{"compound": "Si0.5Ge0.5(100) slab with one Si-bound OH and one Ge-bound H per dimer, alternating between the two sides of the row", "system": "F atom (in F5W; bonded to W; accepting an H bond from O; one of 5 alike) of the adsorbed product of the step O-H* + WF6 → O-WF5* + HF, areal coverage of 0.82 per square nanometer", "method": "HSE06 ΔSCF on r²SCAN+rVV10 geometries", "remark": "its lab check passed, but had no case like this; one random arrangement of the alloy; the product may have lower forms; less sure, as electrons probably drifted into a level that the hole pulls down", "F 1s BE (vs. E_vac of the adsorbate-free surface, one-point calibration to experiment) [eV]": 689.97}
{"compound": "clean Mo(110)", "system": "band of the bend of SiH bonded to four Mo (2 modes per cell) at the reacting site after the step SiH2* → SiH* + H* (earlier: SiH4 dissociates at its bond to H, then the fragment gives H to the face), slab model with a cell area of 1.1 nm²", "method": "r²SCAN+rVV10", "remark": "such values missed their lab check in r2SCAN+rVV10; the product may have lower forms", "intensity-weighted band centre (harmonic) [1/cm]": 469, "harmonic band position after H → D exchange [1/cm]": 339}
{"compound": "elementary step SiBrCH3* → SiCH3* + Br* on the Si-terminated ZrSi2(021) surface, axes c < a < b", "method": "RPBE//rev-vdW-DF2", "remark": "not checked against measurements", "ΔE_rxn (species adsorbed separately) [eV]": -0.75}
{"compound": "entrance-channel complex of the gas-phase NiCl2 + SiH2Cl2 → Ni(SiHCl2)Cl + HCl silylation", "system": "on the triplet surface", "method": "PBE0-D3(BJ)//ωB97X-D3(BJ)", "remark": "not checked against measurements", "enthalpy at 298 K with respect to the infinitely separated reactants [kJ mol⁻¹]": -42.0}
{"compound": "a vacancy of N at the 180° domain wall on (11-20) in wurtzite GaN", "system": "the armchair inversion boundary, charge +1, one defect per 114 Å² of wall, wall moving held flat", "method": "HSE06 on r²SCAN+rVV10 geometries", "remark": "not checked against measurements", "domain-wall motion barrier without the defect, for the same wall area [eV]": 2.262}
{"compound": "pristine (-111) facet of m-ZrO2", "system": "Si atom (in C3H9OSi; bonded to O and 3 C) of reacted SiMe3(OH) (split into C3H9OSi (on Zr) and H (on O)), areal coverage of 0.75 per square nanometer", "method": "HSE06 ΔSCF on r²SCAN+rVV10 geometries", "remark": "its lab check passed, but had no case like this; other products may be lower", "Si 2p3/2 BE (vs. E_vac of the adsorbate-free surface, one-point calibration to experiment) [eV]": 105.43}
{"compound": "cyclo-C(CHCH)CHCHCHCH adsorbed on the Al/Ru-terminated RuAl(110) surface", "method": "RPBE//rev-vdW-DF2", "remark": "the same calculation in rev-vdW-DF2 missed its lab check", "energy of formation from CH4(g) and H2(g) [eV]": 8.51}
{"compound": "the reaction SiH2Cl2* → SiH2Cl* + Cl* on Si-terminated IrSi(011) (axes b < a < c) precovered with 5.1 F per nm²", "system": "1.57 nm² cell", "method": "harmonic transition-state theory on optB88-vdW//rev-vdW-DF2", "remark": "the same calculation in rev-vdW-DF2 missed its lab check on clean surfaces' barriers; it may split as it lands; only an estimate, as no saddle converged", "log₁₀ of the forward rate constant k_f (s⁻¹) at 200 °C": 3.7, "log₁₀ of the forward rate constant k_f (s⁻¹) at 300 °C": 5.2, "log₁₀ of the forward rate constant k_f (s⁻¹) at 400 °C": 6.3}
{"compound": "the reaction Cu(hfac)2* → Cu(CF3C(O)CC(CF3)O)(hfac)* + H* on Al/Cu-terminated θ-CuAl2(101)", "system": "hfac: hexafluoroacetylacetonate", "method": "harmonic transition-state theory on optB88-vdW//rev-vdW-DF2", "remark": "the same calculation in rev-vdW-DF2 missed its lab check on barriers; the surface itself rearranges; the barrier may be far too high, as the path may not begin at the reactant's lowest pose; it probably has a faster way to split", "log10 of the reverse reaction rate per site in s⁻¹ at unit coverages and 300 °C": 4.6, "log10 of the reactive sticking coefficient at 300 °C": 0.0}
{"compound": "clean Cu2O(111) surface", "system": "Cl atom (in Cl3Si; bonded to Si; one of 2 alike) of reacted SiCl4 (split into Cl3Si (on Cu and O) and Cl (on Cu)), areal coverage of 0.81 per square nanometer", "method": "HSE06 ΔSCF on r²SCAN+rVV10 geometries", "remark": "its lab check passed, but had no case like this; another termination may be more stable; the surface is metastable, as it has a lower form; includes a rearrangement of the slab; other products may be lower; less sure, as electrons probably drifted into a level that the hole pulls down", "Cl 2p3/2 BE (vs. E_vac of the adsorbate-free surface, one-point calibration to experiment) [eV]": 205.58}
{"compound": "single F adatom on the Os(0001) surface", "method": "r²SCAN+rVV10", "remark": "not checked against measurements", "adatom adsorption energy E_ads (gas-phase atom as zero, negative if bound) [eV]": -3.945}
{"compound": "amorphous In-Ga-Zn-O (In:Ga:Zn = 2:1:3)", "system": "In atom (with a share of the trapped electrons; neighbours O at 2.09, 2.13, 2.30 and 2.39 Å; nearest metal Zn at 2.49 Å; 4.04 Å from the defect) at interstitial H (charge -1; as a hydroxyl; nearest metals In at 2.3 Å, In at 2.5 Å, Zn at 2.5 Å, Zn at 2.6 Å and Zn at 2.7 Å)", "method": "r2SCAN meta-GGA", "remark": "not checked against measurements; a learned potential made the glass; metals trap two of the electrons, and in HSE06 such forms are almost never as stable as charge +1; without the cell's charged background, about 0.2 eV higher per unit of positive charge; with the core hole its sign may differ", "ΔE_B(In 1s, initial state) with respect to the pristine-film In average [eV]": -0.17, "ΔE_B(In 1s, initial state) with respect to the same site in the defect-free cell [eV]": -0.49}
{"compound": "Pmn21-HfO2 (polar orthorhombic) as a freestanding (101) slab 6 cation layers thick", "system": "a × b × c = 3.4 × 5.1 × 3.8 Å for indexing, each face covered with 1 H2O per 26 Å² surface cell, faces identified by the polarization of the as-cut slab", "method": "r²SCAN+rVV10", "remark": "not checked against measurements; the film left that phase as it relaxed, and what it became depends on the search; sensitive to the arrangement of H", "vacuum level of the positively polarized surface relative to the negatively polarized surface [eV]": -0.33}
{"compound": "diamond (C)", "system": "Ag at a substitutional site (Ag_C), charge -2, spin 1/2, about Cs symmetry, nucleus: C with 4 C at 1.52 to 1.55 Å, 2.31 Å from the atom with the most spin", "method": "PBEsol on HSE06 geometries", "carbon-13 contact hyperfine coupling [MHz]": 23.7, "¹³C anisotropic hyperfine parameter b (A∥ = a + 2b) [MHz]": 2.44, "integrated spin magnetization in the atom's Voronoi volume [electrons]": 0.021}
{"compound": "2-atom magnesium cluster on the (111) surface of iridium", "system": "most stable cluster geometry obtained, surface reaction not included", "method": "RPBE", "remark": "the same calculation in r2SCAN+rVV10 missed its lab check", "cluster binding energy per atom vs. separated adatoms on the surface (positive = bound) [eV]": -0.07, "E_(N−1) + E_1 − E_N (adsorbed clusters and isolated adatom) [eV]": -0.14, "energy per metal atom referenced to the bulk phase of the metal [eV]": -0.78, "per-atom atomization energy of the supported cluster, to free atoms and the bare surface [eV]": 2.12}
{"compound": "solid Fe(C9H15O2)3 (C9H15O2 has SMILES CCCCC(C(C)=O)=C(C)[O-])", "system": "molecular solid in P-1, primitive cell of 2 formula units, assumed to pack like the corresponding cobalt compound", "method": "PBE0-D4//rev-vdW-DF2", "remark": "the same calculation in rev-vdW-DF2 missed its lab check on differences between like compounds", "static sublimation energy without vibrational contributions [kJ mol⁻¹]": 166.2, "enthalpy of sublimation at 298 K, estimated as the static sublimation energy minus 2RT [kJ mol⁻¹]": 161.3, "dispersion component (D4) of the static energy of sublimation [kJ mol⁻¹]": 174.8}